Ta(NH2)(HF)F4 adsorbed on N-terminated ε-TaN(10-11) | rev-vdW-DF2 (remark: some starts fell apart, so it may be short-lived) | shortest Ta-N distance (adsorbate Ta, surface N) 2.29 Å | nearest-neighbour distance from adsorbate Ta to surface Ta 2.96 Å | shortest F-Ta distance (adsorbate F, surface Ta) 2.05 Å | shortest N-Ta distance (adsorbate N, surface Ta) 2.14 Å | longest Ta-F bond length in the adsorbate 2.40 Å | Ta–N bond length in the adsorbate 2.25 Å